r2SCAN+rVV10 predicts that CdInSbTe in R3m, rhombohedral has a conduction-band effective mass of 0.05 m_0.

HSE06 with spin-orbit coupling where it matters, over all directions predicts that ullmannite-type IrSbSe in P2_13, cubic (carriers: electrons) has a conduction-band effective mass of 1.44 m_0.